Re_Ti in a-Ti$_{42}$Si$_8$N$_{50}$, mean over sites by PBEsol on r²SCAN geometries (remark: not checked against measurements; a learned potential made the glass; the electronic state varies in some hops; other atoms move most in some hops; sites were chosen for an easy hop of the host's atom) → E$_a$(vacancy hop) − E$_a$(Ti self-hop), from barrier difference minus vacancy binding 0.42 eV